DFT results

4H-silicon carbide (space group P6₃mc), Ti–O complex (Ti_Si–O_C) / r2SCAN meta-GGA / binding energy (energy released on pairing) for O_C²⁺ + Ti_Si⁰ → (O_C–Ti_Si)²⁺ 0.89 eV / binding energy (energy released on pairing) for O_C⁺ + Ti_Si⁰ → (O_C–Ti_Si)⁺ 1.21 eV / binding energy (energy released on pairing) for O_C⁰ + Ti_Si⁰ → (O_C–Ti_Si)⁰ 1.49 eV / binding energy (energy released on pairing) for O_C⁰ + Ti_Si⁻ → (O_C–Ti_Si)⁻ 1.91 eV